Calculated properties

LDA predicts that the (110) surface of Hf3TaRh2 [P4/mmm] (9.2 Å film) has a work function of 4.32 eV. HSE06 gives Sr2LaFe3O9 [#164] a calculated band gap of 0.00 eV. HSE06 gives Fr2Te3 (110) [#36] (thickness t = 13.9 Å) a calculated smallest direct gap of 1.581 eV. r2SCAN predicts that Fe3PtPd2 (110) [#47] (thickness t = 4.3 Å) has a work function of 4.75 eV. r2SCAN gives MoFe4Pt [#216] (remark: doubtful) a lattice constant a of 6.745 Å. r2SCAN gives L21 MnCu2In (110) (thickness t = 8.6 Å) (remark: doubtful) a spin polarisation near the Fermi level of -24.72 %. SevenNet-0+D3(BJ) (machine-learned potential) predicts that ZnCd4S4Se [#1] has a transverse speed of sound in a polycrystal of 1.745 km/s and an elastic Debye temperature of 201.7 K. PBEsol gives a Si dopant on a B site (Si_B) in KBO2 [#167] (1 in every 12 substituted) a substitution energy of 2.82 eV. HLE17 gives AgZn2BO4 (100) [#121] (thickness t = 11.8 Å) an electron affinity of 6.29 eV. N12 predicts that ZnCdHg4S2Se4 [#8] has a formation energy of -0.30 eV/atom. PBEsol gives neutral P on the Ga site (P_Ga) (next to 3 As and 1 P) in Ga3PAsSb [#156] (36-atom simulation cell) (remark: doubtful) a net spin moment of the cell of 0.248 μB and a largest spin moment on one atom of 0.031 μB. HISS predicts that a sheet of P has an electron affinity of 3.80 eV. PBEsol predicts that the (11-20) surface of W2MoN3 [P-6m2] (8.5 Å film) has a mean distance to the nearest neighbour of 2.103 Å, a distance between the film's outermost nuclei of 7.008 Å and a shortest distance between two atoms of 2.044 Å. HSE06 gives In5NAs4 [#82] a calculated gap between filled and empty levels of 0.148 eV. rev-vdW-DF2 gives the (110) surface of ZrIr2Zn [Fm-3m] (4.4 Å film) a work function of 4.48 eV. HSE06 predicts that double perovskite Ca2AlTaO6 (010) (thickness t = 10.8 Å) has an electron affinity of 1.93 eV. PBEsol predicts that a Rb substitutional on K in K3B6O10Br [R3m, rhombohedral] (site fraction 1/6) has a substitution energy of 0.10 eV. rev-vdW-DF2 gives MgScPt [#62] a density of states within about 0.4 eV of the Fermi level of 0.657 states/eV per atom. HSE06 gives a Nb dopant on a Ru site (Nb_Ru) in B20 RuSi (1 in every 16 substituted) (remark: doubtful: it includes the strain energy of another functional's geometry) a substitution energy of 1.77 eV. TASK predicts that Mg3Rh2Cu (101) [#123] (thickness t = 11.9 Å) has a density of states within about 0.2 eV of the Fermi level of 0.351 states/eV per atom. LDA predicts that a S dopant on a Te site (S_Te) (site 2 of 4) in GeBi4Te7 [#164] (1 in every 21 substituted) (remark: doubtful: it includes the strain energy of another functional's geometry) has a substitution energy of -0.17 eV. r²SCAN+SOC gives an Al dopant on a Ga site (Al_Ga) (9-fold site) in CaNiGa6 [#123] (1 in every 24 substituted) a density of states within about 0.4 eV of the Fermi level of 0.258 states/eV per atom. SevenNet-l3i5 (machine-learned potential) gives a W dopant on a Nb site (W_Nb) in half-Heusler NbCoGe (1 in every 8 substituted) a substitution energy of 1.28 eV. r²SCAN+rVV10 predicts that a neutral missing Mo atom (v_Mo) in WTiMo2Se8 [#44] (24-atom supercell, referenced to the pure elements) has a formation energy of 5.13 eV. HSE06 predicts that an Ir dopant on an Al site (Ir_Al) in Cr3Si-type Nb3Al (1 in every 8 substituted) has a density of states within about 0.4 eV of the Fermi level of 0.876 states/eV per atom. HSE06 gives MgIn2Po4 (101) [#121] (thickness t = 17.1 Å) an ionization energy of 5.32 eV. r2SCAN gives Ti5TaN6 [#12] a lattice constant a of 5.221 Å, a lattice constant b of 9.050 Å, a lattice constant c of 5.222 Å, a density of 7.200 g/cm³, a mean distance to the nearest neighbour of 2.112 Å and a β of the conventional cell of 109.5 °. HSE06 gives AuCu I (101) (thickness t = 15.5 Å) (remark: doubtful: it includes the strain energy of another functional's geometry) a surface energy of 1.04 J/m2. PBEsol+SOC gives HfCo6Zn5 (010) [#65] (thickness t = 6.1 Å) a work function of 4.77 eV. optPBE-vdW gives a neutral missing Ba atom (v_Ba) in Ba2IrCuO6 [#87] (30-atom simulation cell) (remark: not the ground state; doubtful: the run may have ended in a false, metastable or unconverged electronic or spin state) a density of states within about 0.4 eV of the Fermi level of 0.784 states/eV per atom, a spin polarisation near the Fermi level of 7.77 %, a net spin moment of the cell of 2.095 μB and a largest spin moment on one atom of 0.428 μB. WC predicts that MgSbSe2Br (110) [#12] (thickness t = 11.3 Å) (remark: doubtful: it includes the strain energy of another functional's geometry) has a surface energy of 0.31 J/m2. PET-MAD-S 1.6 (machine-learned potential) gives NbMo2 [#164] a shear modulus (Hill average) of 71.45 GPa, a Young's modulus (Hill average) of 185.9 GPa, an elastic constant C11 of 246.0 GPa, an elastic constant C12 of 105.7 GPa, an elastic constant C13 of 116.5 GPa and an elastic constant C33 of 234.4 GPa.